Q: What does MACE-MPA-0 (machine-learned potential) give for KGaH in R-3m?
A: The volume is 21.8 Å³ per atom.

Q: What does MACE-MPA-0 (machine-learned potential) give for La₂NbAsO₈ in I4̄m2?
A: The volume is 16.2 Å³ per atom.

Q: What does PET-OMAD-S (machine-learned potential) give for Ca₂La₂AlGa₃Si₄ in Cm?
A: The energy of formation is -0.57 eV per atom.

Q: What does HSE06 give for W₂SeS₂Te in Cm?
A: The calculated smallest direct gap is 1.028 eV.